Computed values

* otherwise H-passivated 4H-SiC(000-1) surface with bilayer-high steps, reaction CH3* + H* → CH2* + H2(g) (elimination from an adsorbed fragment; the group's H leaves with the other site's H, and its C atom bonds to that site) at two neighbouring atoms of a step's edge (Si-CH3 and Si-H), 2.62 nm² cell: ωB97M-V//r2SCAN+rVV10 (remark: not checked against measurements) activation barrier 4.17 eV, reverse barrier (from the adsorbed products) 1.39 eV
* gas-phase DEA reaction NbBr$_3$ + e⁻ → NbBr$_2$ + Br⁻: ωB97M-V//ωB97X-D3(BJ) (remark: not checked against measurements) thermochemical threshold energy at 0 K 0.36 eV